First-principles data

## RuCuAl (No. 65)
DFT-r2SCAN results
average Bader volume of Ru: 20.8 Å^3
average Bader volume of Cu: 12.3 Å^3
average Bader volume of Al: 5.4 Å^3

## BaAl2Si2O8 (P-3m1)
DFT-r2SCAN results
hull distance: 19 meV/atom
cohesive energy (E_coh): 6.43 eV/atom
crystallographic density D_x: 3.23 g/cm³
expt.: BaAl2Si2O8 (monoclinic celsian, C2/c): density = 3.39 g/cm³ (298 K)

## Au₈In₃Ge₂ (No. 12)
DFT-r2SCAN results
interband ε_2 at 3 eV: 8.1
interband ε_2 at 5 eV: 5.0

## Ni₈RhS₈ (No. 225)
DFT-r2SCAN results
interband ε_2 at 0.5 eV: 76
interband ε_2 at 0.75 eV: 32
interband ε_2 at 1 eV: 18
interband ε_2 at 1.25 eV: 16
interband ε_2 at 1.5 eV: 18
interband ε_2 at 2 eV: 20

## TiFeRuIr (No. 216)
DFT-r2SCAN results
plasma energy: 3.42 eV
Fermi-surface rms average of v_F: 5.37 ×10⁵ m/s
product of resistivity and mean free path: 23.6 ×10⁻¹⁶ Ω m²
spin polarization of the current: 11 %

## W₂Mo₃ (No. 139)
DFT-r2SCAN results
shear modulus of elasticity: 141 GPa
Young's modulus (Y): 364 GPa
Poisson's ratio (μ): 0.29
crystallographic density D_x: 13.8 g/cm³
bulk modulus (K): 292 GPa
elastic anisotropy index Aᵁ: 0.12

## C₁₂H₃₄Cl₂N₂O₂ (No. 2)
r²SCAN + spin-orbit coupling results
spin splitting of the valence band: 0.00 meV
coefficient α of the SOC-induced valence-band spin splitting: 0.00 eV Å
spin splitting Δ_CB: 0.00 meV
k-linear conduction-band spin-splitting coefficient: 0.00 eV Å

## HfZr₂Pd₄Sb₄ (No. 121)
r²SCAN shifted to the HSE06 gap results
theoretical absorption edge offset above E_g: 0.70 eV
energy at which direct absorption first reaches 10 per micrometre: 1.68 eV
direct absorption coefficient at 589 nm: 34 per μm
ideal solar conversion efficiency of a 0.5 micron thick PV cell without phonon-assisted absorption: 13.5 %

## Eu₃Pt₇B₂ (No. 166)
DFT-r2SCAN results
net magnetic moment μ: 1.73 μB/atom

## YMg₄Cu (No. 51)
DFT-r2SCAN results
interstitial electron count per f.u.: 0.36

## Y₂RuIrIn (No. 44)
DFT-r2SCAN results
heat of formation: -0.66 eV/atom

## Ca₂Ir₅Si₄ (No. 69)
DFT-r2SCAN results
D(E_F) with spin-orbit interaction: 0.40 per eV per atom
cohesive energy including spin-orbit coupling: 5.81 eV/atom

## RbTi₂Br₆ (No. 12)
r²SCAN+U+rVV10 shifted to the HSE06 gap results
n_∞: 2.22
high-frequency relative permittivity: 4.91
RI at 589 nm: 1.78
long-wavelength refractive-index anisotropy: 0.960
optical anisotropy Δn (589 nm): 0.401
energy at which direct absorption first reaches 1 per micrometre: 0.83 eV

## Bi₂Sn₃S₆ (No. 12)
r²SCAN+rVV10 results
second-order elastic constant C11: 53.1 GPa
second-order elastic constant C12: 32.0 GPa
second-order elastic constant C13: 21.6 GPa
second-order elastic constant C22: 89.0 GPa
second-order elastic constant C23: 21.4 GPa
second-order elastic constant C33: 59.2 GPa

## Ca₃Cr₂O₇ (No. 36)
r²SCAN+U shifted to the HSE06 gap results
n_∞: 2.31
high-frequency relative permittivity: 5.35
RI at 589 nm: 2.54
long-wavelength refractive-index anisotropy: 0.149
optical anisotropy Δn (589 nm): 0.227
energy at which direct absorption first reaches 1 per micrometre: 2.46 eV

## Fe2CoAl (Pmmm)
DFT-r2SCAN results
bulk resistivity times mean free path along the axis where the product is largest: 9.79 ×10⁻¹⁶ Ω m²
spin polarization of the current: 50 %